Computed values

* corundum (aluminium oxide), interstitial carbon atom (Cᵢ), charge +4, atom: Al with 5 O at 1.70 to 2.01 Å and 1 C at 2.18 Å, 2.2 Å from the defect: DFT-r2SCAN (remark: metastable, as the same atoms form a lower defect) Bader charge of Al (ground state) 2.49 e, change in the Bader charge of Al (from the perfect crystal) -0.02 e